Bi2Sb2S2Te3Se [Cm]; LDA (remark: doubtful: it includes the strain energy of another functional's geometry); energy of mixing from BiSbSTe2 and BiSbSSe2 in the C2/m structure 10.71 meV/atom